Calculated properties

formula  symmetry  case  theory  remark  result
(0001)-oriented wurtzite Al₀.₆₇Sc₀.₃₃N between shorted (111)-oriented platinum electrodes  -  8 cation planes thick, ordered alloy with zigzag chains of the rarer cation, fcc Pt strained to fit the film, abrupt single-domain model, with Sc in place of all the outermost cations at its top interface, polarized away from the top interface  HSE06 band edges on the r²SCAN+rVV10 line-up  this method missed its lab check  electron barrier Φe at the interface with negative bound polarization charge 2.63 eV; electron barrier Φe at the interface with positive bound polarization charge 2.45 eV; hole injection barrier at the electrode from which the polarization points away 1.45 eV; hole Schottky barrier height with polarization pointing toward the interface 1.63 eV
amorphous InGaZnO_x (In/Ga/Zn molar ratio 1/3/2)  -  O atom (bonded to 2 Ga and 1 Zn; 3.92 Å from the defect) at interstitial H (charge -1; as H on metal; nearest metals Zn at 1.7 Å, Zn at 1.7 Å, Ga at 2.6 Å, Ga at 3.0 Å and Zn at 3.6 Å)  r2SCAN  not checked against measurements; a learned potential made the glass; usually not the lowest form at this charge; without the cell's charged background, about 0.2 eV higher per unit of positive charge; with the core hole its sign may differ  O 1s binding energy shift without final-state effects, relative to the O average in the defect-free film -0.43 eV; O 1s BE shift (initial state only, same atom, defective minus pristine) 0.10 eV
MoI₄ on silicon-terminated tetragonal MoSi₂(112) with a pre-existing CH₃ coverage of 6.5 per nm²  -  1.24 nm² cell  rev-vdW-DF2  this method missed its lab check on clean surfaces; the surface itself rearranges; an adsorbed state may be short-lived; it may split as it lands; the layer has a lower arrangement that the search missed; may include a further rebuilding of the surface; it binds differently on the clean surface  ΔE_ads relative to the clean surface (positive = weaker adsorption) 2.95 eV
orthorhombic perovskite PbZrO₃  Pbam  Ptᵢ center  HSE06  this charge state isn't settled  shortest Pt–O bond length, q = -4 2.56 Å
rutile SnO₂  -  N_O center, net spin 1 μB at charge 0 and 0 μB at charge -1  HSE06  such values missed their lab check  emission linewidth at 0 K for hole capture by the -1 charge state 0.51 eV
cluster of 6 palladium atoms on hydroxylated monoclinic HfO₂(1̄11) with 2.3 terminal OH per nm² and 2.3 bridging OH per nm²  -  lowest form found, unreacted with the surface  r²SCAN+rVV10  this method missed its lab check; this method wrongly makes the bulk metal magnetic  ΔE per atom relative to bulk metal 1.46 eV
amorphous InZnO_x (In/Zn = 5/1)  -  O atom (of a hydroxyl; neighbours In at 2.28 Å (which has 6 O), In at 2.29 Å (6 O), In at 2.45 Å (6 O); H at 0.996 Å; 1.0 Å from the defect) at interstitial H (charge -1; as a hydroxyl; nearest metals In at 2.6 Å, In at 2.8 Å, In at 2.8 Å, In at 2.8 Å and In at 2.8 Å)  HSE06 ΔSCF on r²SCAN geometries  a learned potential made the glass; it may ionize in a larger cell; metals trap two of the electrons, and in HSE06 such forms are almost never as stable as charge +1; includes a lasting rearrangement of the glass; without the cell's charged background, about 0.2 eV higher per unit of positive charge  O 1s chemical shift in binding energy, referenced to the average of all O sites in the defect-free film 1.13 eV
amorphous InGaZnO_x (In/Ga/Zn molar ratio 2/3/1)  -  O atom (bonded to 1 Ga and 2 Zn; to 1 In, 1 Ga and 2 Zn without the defect; 3.14 Å from the defect) at interstitial H (charge -1; as a hydroxyl; nearest metals Ga at 2.3 Å, Zn at 2.5 Å, In at 2.6 Å, Ga at 3.1 Å and In at 3.1 Å)  r2SCAN  such values missed their lab check; a learned potential made the glass; metals trap two of the electrons, and in HSE06 such forms are almost never as stable as charge +1; includes a lasting rearrangement of the glass; the sign means little, as η is near 1  ¹⁷O QCC (C_Q) 3.85 MHz; quadrupolar asymmetry parameter ηQ 0.96
(0001̄) face of 4H-SiC with one hydrogen atom bonded to every surface carbon atom  -  etch step (*Si)CH3 + *Si-H → *Si-*Si + CH4(g) (CH4 leaving, with a neighbour's H; once the site has reacted with 2 H2), 0.98 nm² cell  r²SCAN+rVV10  may include the relief of strain in an etched pit; on the hexagonally stacked one of this polytype's two terraces; other bonds change too  highest occupied orbital energy ε_HOMO of the slab relative to E_vac (post-step, any volatile product removed) -3.80 eV; slab LUMO energy vs. vacuum after reaction, with any gas-phase product removed -1.32 eV; change in outward dipole moment per cell after the reaction step and removal of any gaseous product, relative to the surface before the step 0.07 e Å
[Pb(C₃H₄N₂)₂(H₂O)₄]²⁺ complex in water  -  distorted pentagonal pyramidal, singlet, ligand bound by 2 ring N, protonated at ring N ×2; ligand, in any protonation state: pyrazole  ωB97M-V/SMD//B3LYP-D4 with no outer waters  -  IAO charge on Pb 1.24 e; mean intrinsic atomic orbital charge per pyrazole ligand 0.19 e; mean IAO partial charge on the H₂O ligands 0.10 e; maximum hydrogen IAO charge 0.425 e
η2-CuAl(001) (Al/Cu-terminated, axes b < c < a) with a CO adlayer  -  1.23 nm² cell  rev-vdW-DF2  not checked against measurements; the surface itself rearranges; a forced packing, past saturation  average chemisorption or physisorption energy per adsorbate at 13.0 per nm², negative if bound -0.51 eV
Mg on Ga's site with added H near the interface of Si3N4 on the polar faces of GaN  -  0.9 Å into the GaN from interface 1, the Ga face, (0001), of GaN against Si3N4  HSE06  one site in one model; its depth differs with its charge; not checked against measurements  detachment energy of hydrogen as a free atom, with the charge state staying at 0 4.71 eV; binding energy (BE) relative to gas-phase atomic H (EF − E_VBM = 0 in GaN, positive means bound) 4.71 eV; H binding energy Eb (free-atom reference, positive if bound, EF at GaN midgap) 4.10 eV; binding energy relative to an isolated H atom with the Fermi level at the conduction band minimum of GaN (positive = bound) 2.50 eV
a Ga vacancy near the interface of pseudomorphic Al0.5Ga0.5N on GaN(0001)  -  1.0 Å into the Al0.5Ga0.5N from interface 2, the N face, (000-1), of GaN against Al0.5Ga0.5N, at a site bonded to 4 N  HSE06  one site in one model; a broken-symmetry spin state; this method missed its lab check  U_eff (q = 0) 0.67 eV
amorphous InGaZnO_x (In/Ga/Zn molar ratio 1/4/1)  -  Ga atom (bonded to 4 O; 3.29 Å from the defect) at an O vacancy (charge 0; the missing O was bonded to 3 Ga; nearest metals Ga at 1.5 Å, Ga at 1.7 Å, Ga at 2.5 Å, Ga at 3.3 Å and Ga at 3.5 Å)  r2SCAN  not checked against measurements; a learned potential made the glass; with the core hole its sign may differ  Ga 1s binding energy shift without final-state effects, relative to the Ga average in the defect-free film -0.06 eV; Ga 1s BE shift (initial state only, same atom, defective minus pristine) 0.06 eV
alpha-GaN  -  Mg_Ga-Li_Ga complex, charge -1, spin 1, about Cs symmetry, nucleus: Ga with 4 N at 1.90 to 1.96 Å, 3.93 Å from the atom with the most spin, mean of 2 alike  HSE06  -  ⁶⁹Ga nuclear quadrupole coupling eQV_zz/h 19.1 MHz; electric field gradient asymmetry parameter 0.63; net spin within the atom's Voronoi cell -0.006 electrons; s-orbital spin population in the atom's PAW sphere -0.005 electrons; site-projected net spin of p character (PAW sphere) -0.011 electrons; integrated d spin density inside the atomic PAW sphere 0.009 electrons
1L WSe₂ covered by amorphous HfO₂  -  O vacancy with added F (charge +1; 0.5 Å into the amorphous HfO2 from the interface; nearest its centre are F at 0.0 Å, Hf at 1.9 Å and O at 2.6 Å) in a stack  PBEsol on HSE06+D3(BJ) geometries  atoms' shifts narrowly missed their lab check; one small model of the interface; includes a wider rearrangement of the stack; atoms move off their sites  initial-state contribution to the defect-induced Hf 4f binding-energy shift of an atom 1.9 Å from the defect's center -0.28 eV; initial-state contribution to the defect-induced O 1s binding-energy shift of an atom 2.6 Å from the defect's center 0.42 eV; initial-state contribution to the defect-induced Se 3d binding-energy shift of an atom 2.7 Å from the defect's center -0.18 eV; defect-induced initial-state O 1s binding-energy shift averaged over 2 atoms 2.9 Å from the defect center 0.05 eV; initial-state contribution to the defect-induced Se 3d binding-energy shift of an atom 2.9 Å from the defect's center -0.12 eV; initial-state contribution to the defect-induced Se 3d binding-energy shift of an atom 3.2 Å from the defect's center -0.25 eV